| formula | symmetry | case | theory | remark | result |
|---|---|---|---|---|---|
| cubic ordered Mg0.125Zn0.875Se | F-43m | Ru_Mg, alloy with ordered site occupancies | r²SCAN | - | Bader charge on Ru for defect charge state q = +2 0.57 e; Bader charge on Ru for defect charge state q = +1 0.55 e; Bader charge on Ru for defect charge state q = -1 0.35 e |
| surface reaction CH2CCHC* → CHCCHC* + H* over θ-CuAl2(101) (Al/Cu termination) | - | - | harmonic transition-state theory on RPBE//rev-vdW-DF2 | the surface itself rearranges | log10 kf(200 °C) in s⁻¹ -3.5; log10 kf(300 °C) in s⁻¹ -0.7; log10 kf(400 °C) in s⁻¹ 1.4; log10 of the reverse rate coefficient in s⁻¹ per surface site at 300 °C, for unit coverages of the reacting species 5.0 |
| bare Mo(110) | - | band of the torsion of CH3 bonded to three Mo (one mode per cell) at the reacting site before the step Me* → CH2* + H* (earlier: Me is adsorbed alone), 1.1 nm² cell | rev-vdW-DF2 | such values missed their lab check in r2SCAN+rVV10 | harmonic vibrational wavenumber ν̃ 450 1/cm |
| Al2O3 (amorphous) on MoS2 (monolayer) | - | Al atom (bonded to 3 O at 1.68 to 1.92 Å and 1 F at 1.77 Å; bonded to the added F; 2.5 Å into the amorphous Al2O3 from the interface) at an O dangling bond (backed by two Al) with F in place of the O (charge 0; 2.0 Å into the amorphous Al2O3 from the interface) in a stack | HSE06 ΔSCF on HSE06+D3(BJ) geometries | atoms' shifts narrowly missed their lab check; one small model of the interface; the frozen core made Al's shifts 12% off in test molecules | change in the same atom's Al 2p binding energy on introducing the defect 0.30 eV |